Simulation summary

rev-vdW-DF2 predicts that a sheet of H2CoO2 (P-3m1) (1 layer) has an electron work function of 2.23 eV.

HISS gives beta-zirconium monosilicide(100) surface (#63) (9.3 Å slab) an electron work function of 4.01 eV.

vdW-DF3-opt1 predicts that orthorhombic Ni2Nb(110) surface (#63) (7.7 Å slab) has an electron work function of 3.94 eV.

HSE03 gives the (100) surface of Mn2Zr2CGe2 (I4/mmm) (3.8 Å film) an electron work function of 3.75 eV.